Computed values

Task: estimate the LAK on r²SCAN geometries result for a Ga atom (bonded to 4 O at 1.80 to 1.88 Å) in amorphous In-Ga-Zn oxide (In:Ga:Zn = 1:4:1) (defect-free, quenched sample 5) (remark: such values missed their lab check; a learned potential made the glass).
Answer: gallium-71 quadrupolar coupling C_Q -16.9 MHz

Task: estimate the DFT-r2SCAN result for an O atom (neighbours Zn at 1.90 Å (which has 4 O), Zn at 1.95 Å (4 O), In at 2.06 Å (5 O); 2.81 Å from the defect) at an O vacancy holding two H (charge 0; as two H on metals; the missing O was bonded to 4 Zn; nearest metals Zn at 1.9 Å, Zn at 1.9 Å, Zn at 2.3 Å, Zn at 2.4 Å and Zn at 3.1 Å) in amorphous oxide of In and Zn in the atomic ratio 1:5 (remark: not checked against measurements; a learned potential made the glass; with the core hole its sign may differ).
Answer: ΔE_B(O 1s, initial state) with respect to the pristine-film O average -0.68 eV and initial-state O 1s core-level binding energy shift relative to the same atom in the defect-free structure -0.64 eV

Task: estimate the collision-limit rate theory on ωB97M-V//ωB97X-D3(BJ) result for the ligand-exchange pathway from Hf(CH₃O)₂(CH₃)₂ + Al(CH₃)₃ to Hf(CH₃O)(CH₃)₃ + Al(CH₃O)(CH₃)₂ in the gas phase (remark: not checked against measurements; no saddle was found, and the real rate may be far lower; the pair may be trapped as a complex).
Answer: log10 P_rxn per collision (upper limit, 100 °C, high-P limit) -6.4, log10 P_rxn per collision (upper limit, 200 °C, high-P limit) -4.9, log10 P_rxn per collision (upper limit, 300 °C, high-P limit) -4.0 and log10 P_rxn per collision (upper limit, 400 °C, high-P limit) -3.3

Q: What does rev-vdW-DF2 give for the reaction Co(iPr-dad)2(g) + 2/3 Si3H8(g) → CoSi2(s) + 2 iPr-dad(g) + 8/3 H2(g) (iPr-dad: 1,4-diisopropyl-1,4-diazabutadiene) (remark: this method missed its lab check, putting depositions too far uphill)?
A: The reaction energy without zero-point or thermal corrections is -1.34 eV, the ΔG at 200 °C with each gas at 1 bar is -3.32 eV, the ΔG at 300 °C with each gas at 1 bar is -3.69 eV and the ΔG at 400 °C with each gas at 1 bar is -4.06 eV.

Task: estimate the ωB97M-V/C-PCM//B3LYP-D4 with no outer waters and a literature proton hydration energy result for the aqueous equilibrium [Ni(C10H12N2O8)(H2O)]²⁻ ⇌ [Ni(C10H12N2O8)(OH)]³⁻ + H⁺ (ligand, in any protonation state: ethylenediaminetetraacetate) (remark: the same calculation in ωB97M-V/SMD missed its lab check; a species may have a lower form).
Answer: acid dissociation exponent at 25 °C 22.0

Task: estimate the r²SCAN with semicore states result for an O atom (bonded to 2 Ga and 2 Zn at 1.82 to 2.50 Å) in amorphous Ga-Zn oxide (Ga:Zn = 1:5) (defect-free, quenched sample 7) (remark: such values missed their lab check; a learned potential made the glass; the sign means little, as η is near 1).
Answer: ¹⁷O quadrupole coupling constant (C_Q) -3.43 MHz

Task: estimate the DD-PBE0 on HSE06 geometries result for an arsenic–silicon defect pair (As_{Si}–Si_{C}) in 4H-carborundum in P6₃mc, hexagonal (4H polytype, charge 0, spin 1/2, on the hexagonal site of C and the quasi-cubic site of Si, about Cs symmetry, nucleus: C with 3 Si at 1.87 to 1.88 Å and 1 As at 1.97 Å, 1.97 Å from the atom with the most spin, mean of 2 alike) (remark: this charge is never the stable one).
Answer: carbon-13 contact hyperfine coupling 69.6 MHz, ¹³C anisotropic hyperfine parameter b (A∥ = a + 2b) 9.16 MHz and Voronoi spin population of the atom 0.109 electrons

Q: What does RPBE//rev-vdW-DF2 give for the reaction TiCpCl3(g) + 7 SiH2I2(g) → TiSi2(s) + 7/2 SiI4(g) + 3/2 SiCl2(g) + 5/2 C2H2(g) + 7 H2(g) (remark: this method missed its lab check, putting depositions too far uphill)?
A: The reaction energy without zero-point or thermal corrections is 8.01 eV, the ΔG at 200 °C with each gas at 1 bar is 3.97 eV, the ΔG at 300 °C with each gas at 1 bar is 3.23 eV and the ΔG at 400 °C with each gas at 1 bar is 2.49 eV.

Task: estimate the rev-vdW-DF2//r²SCAN+rVV10 result for a neutral Sb atom on As's site in bare GaAs (110) slab subjected to +3.0% in-plane strain (surface cell area 1.44 nm²) (remark: r2SCAN+rVV10 missed its lab check).
Answer: surface segregation energy from the 6th atomic layer, negative if favorable -0.30 eV, energy change on moving the atom from the sixth layer to the second layer -0.05 eV, energy change on moving the atom from the sixth layer to the third layer -0.05 eV and energy change on moving the atom from the sixth to the fourth layer -0.02 eV

Q: What does r²SCAN on HSE06 geometries give for a fluorine–strontium defect pair (F_{O}–Sr_{Hf}) in ordered Hf₀.₅Zr₀.₅O₂ in Pc, monoclinic (polar orthorhombic phase, Hf and Zr in alternate (001) planes, charge 0, spin 1/2, on the O site with 2 Hf and 1 Zr at a mean 2.11 Å, about C1 symmetry, nucleus: Hf with 7 O at 2.09 to 2.19 Å, 2.12 Å from the atom with the most spin) (remark: this charge is never the stable one; the defect's images may have set the spin's place)?
A: The Voronoi spin population of the atom is -0.007 electrons.

Q: What does PBE0-D3(BJ)/SMD//B3LYP-D4 give for the aqueous-solution reaction CH₃C(O)OOH + SiF₃(SiH(SiH₃)₂) ⇌ CH₃COOH + SiF₃(OSiH(SiH₃)₂), read left to right (1 M undissociated species in pure water, implicit solvent only) (remark: checked against only a few measurements)?
A: The ΔG_rxn at 25 °C is -488.4 kJ/mol.

Task: estimate the r²SCAN+rVV10 result for the etch reaction ScF3(s) + 2 iPrOH(g) → ScF(OiPr)2(g) + 2 HF(g) of bulk ScF3 in Pm-3m.
Answer: overall reaction energy, normalised to the number of atoms removed 4.78 eV

Q: What does harmonic transition-state theory on optB88-vdW//rev-vdW-DF2 give for the reaction HCOOH* → HCOO* + H* on Ru(0001) precovered with 5.9 Cl per nm² (1.02 nm² cell) (remark: the same calculation in rev-vdW-DF2 missed its lab check on clean surfaces' barriers; any barrier to entering the layer is left out)?
A: The log10 of the reactive sticking probability at 300 °C, assuming no blocking by the layer is 0.0.

Q: What does ωB97M-V/SMD//B3LYP-D4 give for the aqueous oxidation of the Si-Si bond of SiH3-SiH3 (a cluster model of silicon) by HO2⁻ (2 further explicit waters, etchant at 1 mol/L, multistep oxidation) (remark: this method missed its lab check; the change with temperature is unreliable)?
A: The activation free energy at 80 °C (largest rise from the reactants or any earlier minimum) is 66.3 kJ/mol and the common logarithm of the transition-state theory (TST) rate per bond per second in 1 molar etchant at 80 °C is 3.1.

Q: What does r²SCAN+rVV10 give for the reaction Al-O + HBr → Al-Br + H-O of one molecule with one Al-O bond in amorphous Al₂SiO₅ network (in the product state for one representative 1.91 Å Al–O bond, attacked Al initially coordinated by 6 O, leaving O by 3 Al at 95° and 164° to that bond) (remark: a learned potential made the glass; other bonds change too; the molecule falls apart with no barrier)?
A: The Al–O distance (attacked atom to leaving atom) is 3.36 angstrom, the interatomic distance from the attacked Al center to the Br of the reacting molecule is 2.46 angstrom, the distance of the transferred hydrogen atom from the molecule's bromine atom is 2.43 angstrom and the O(leaving)–H(transferred) distance is 0.97 angstrom.

Task: estimate the PBEsol on HSE06 geometries result for an O vacancy (charge 0; 0.9 Å into the amorphous Hf0.5Zr0.5O2 from the SiO2/Hf0.5Zr0.5O2 interface nearest the channel's lower face; nearest its centre are Si at 1.4 Å, Zr at 2.2 Å and Zr at 2.2 Å) in a stack of Hf0.5Zr0.5O2/SiO2 on Si(001) (remark: atoms' shifts narrowly missed their lab check; one small model of the interface).
Answer: change in initial-state O 1s binding energy caused by the defect at one atom 3.7 Å from its centre 0.00 eV, change in initial-state Si 2p binding energy caused by the defect at one atom 3.8 Å from its centre 0.02 eV and change in initial-state Hf 4f binding energy caused by the defect at one atom 3.8 Å from its centre -0.04 eV

Task: estimate the DD-PBE0 on r²SCAN geometries result for interstitial Ni in a-SiOₓ with stoichiometry parameter x = 1.75 (charge state -1, E_F at midgap, averaged over the lowest-energy site of each cell) (remark: not checked against measurements; the glass is a bond-switching model).
Answer: incorporation energy relative to an isolated Ni atom 1.24 eV

Task: estimate the DFT-HSE06 result for strontium-site iridium in Aurivillius-phase strontium bismuth tantalum oxide in Cmc2₁, orthorhombic.
Answer: d_min(Ir–O), q = -1 2.04 angstrom and off-center displacement of Ir (charge state -1) 1.09 angstrom

Task: estimate the DFT-PBEsol result for polar orthorhombic (Pca21) HfO2 with Y on 6.25% of the cation sites and compensating vacancies on 1.56% of the O sites ((111) film at -2% biaxial strain, one quasi-random Hf30Y2O63 cell, uniform polarization reversal through the tetragonal structure) (remark: not checked against measurements).
Answer: transition-state energy for polarization switching, relative to the initial polar state 51.7 meV per formula unit, end-point energy difference of the switching path (final minus initial) at fixed dopant arrangement 18.4 meV per formula unit and P_s along c (ΔP/2) 52.5 μC/cm²

Q: What does DD-r²SCAN give for phosphorus-site chlorine in 3C-gallium monophosphide (overall spin moment 0 μB when the defect charge is +2, 1 μB when it is +1) (remark: one charge is never the lowest (negative U); such values missed their lab check)?
A: The vertical emission energy for recombination of a conduction band electron with the defect in charge state +2 is 0.64 eV, the E_opt (vertical), electron photoionization to the conduction band from charge +1 is 0.75 eV, the vertical luminescence energy for valence-band hole capture, initial defect charge +1 is 1.60 eV and the vertical optical ionization energy, hole to the valence band, initial charge state +2 is 1.72 eV.

Q: What does DFT-r2SCAN give for an O atom (bonded to 3 Ga; 3.31 Å from the defect) at an O vacancy holding one H (charge +1; as H on metal; the missing O was bonded to 3 Ga; nearest metals Ga at 1.7 Å, Ga at 2.1 Å, Ga at 2.3 Å, Ga at 3.3 Å and Ga at 3.3 Å) in amorphous Ga2O3 (remark: not checked against measurements; a learned potential made the glass; without the cell's charged background, about 0.2 eV higher per unit of positive charge; with the core hole its sign may differ)?
A: The ΔE_B(O 1s, initial state) with respect to the pristine-film O average is 0.43 eV and the initial-state O 1s core-level binding energy shift relative to the same atom in the defect-free structure is 0.17 eV.

Task: estimate the HISS result for an oxygen vacancy near the a-SiO₂/β-Ga₂O₃(010) interface (d = 1.5 Å from interface 1 into a-SiO₂, local coordination 2 × Si) (remark: one site in one model; includes a wider rearrangement of the stack; the same calculation in HSE06 missed its lab check).
Answer: defect effective U parameter centered on charge state +1 -1.91 eV

Task: estimate the PBEsol ΔSCF on r²SCAN geometries result for a carbon–yttrium defect pair (C_{Al}–Y_{Al}) in alpha-aluminium oxide (charge -1, atom: O with 1 C at 1.47 Å, 2 Al at 1.91 to 2.10 Å and 1 Y at 2.24 Å, 1.5 Å from the defect) (remark: such values missed their lab check).
Answer: O 1s binding energy shift with respect to the pristine bulk 0.57 eV

Q: What does HISS give for interstitial H in amorphous In-Sn oxide (In:Sn = 1:1) (mean over sites) (remark: a learned potential made the glass; not checked against measurements; leaves out levels buried in the valence band, so may be too shallow; some of its traps are shallow in r2SCAN, and may ionise in a larger cell)?
A: The occupied Kohn-Sham defect eigenvalue with respect to the CBM at charge -1, OH group beside two trapped electrons is -1.11 eV.